Calculated properties

compound; symmetry; method; density of states within about 0.2 eV of the Fermi level [states/eV per atom]; mean Fermi velocity [10⁵ m/s]; shear modulus (Hill average) [GPa]; Young's modulus (Hill average) [GPa]; elastic constant C11 [GPa]; elastic constant C12 [GPa]
MoPtNi2; #139; PBEsol; 0.798; 3.476; 105.6; 280.3; 390.1; 226.4